DFT results

Calculations on Ge<sub>2</sub>MoSi<sub>2</sub>W (space group Cmmm) (+0.75% shear deformation between [100] and [010]) with DFT-PBE yield a theoretical VBM–CBM gap of 0.00 eV.